Simulation summary

1. SrSiSb (space group R3), at 1.5 GPa: PBEsol lattice constant a 10.18 Å, lattice constant c 11.29 Å, density 4.677 g/cm³, mean distance to the nearest neighbour 2.737 Å, shortest distance from Sr to its first shell of neighbours 3.077 Å, longest distance from Sr to its first shell of neighbours 3.715 Å
2. TiVSi4 (space group Amm2, no. 38): PBEsol lattice constant a 3.551 Å, lattice constant b 3.453 Å, lattice constant c 13.01 Å, density 4.396 g/cm³, mean distance to the nearest neighbour 2.467 Å
3. AuIn2Sn2 (space group Aea2, no. 41): PBEsol lattice constant a 6.275 Å, lattice constant b 6.543 Å, lattice constant c 11.81 Å, density 9.096 g/cm³, mean distance to the nearest neighbour 2.827 Å, shortest distance from In to its first shell of neighbours 2.822 Å
4. Ag2TiCrO4 (space group Imma, no. 74): PBE+U lattice constant a 6.048 Å, lattice constant b 10.57 Å, lattice constant c 6.343 Å
5. Sr2TiSnO6 (space group I4/m, no. 87): PBEsol lattice constant a 5.581 Å, lattice constant c 8.023 Å, density 5.817 g/cm³, mean distance to the nearest neighbour 2.093 Å
6. Zr10Al3Sb3 (space group P-62m, no. 189): PBE lattice constant a 8.387 Å, lattice constant c 5.720 Å, density 6.474 g/cm³, mean distance to the nearest neighbour 2.859 Å
7. VW (space group Cmmm): PBE lattice constant a 3.098 Å, lattice constant b 4.451 Å, lattice constant c 4.292 Å, density 13.18 g/cm³, mean distance to the nearest neighbour 2.647 Å, shortest distance from W to another atom 2.647 Å
8. RuCo3Si8 (space group C2/m, no. 12), P = 4.5 GPa: PBEsol lattice constant a 12.54 Å, lattice constant b 3.757 Å, lattice constant c 6.615 Å, density 5.408 g/cm³, mean distance to the nearest neighbour 2.293 Å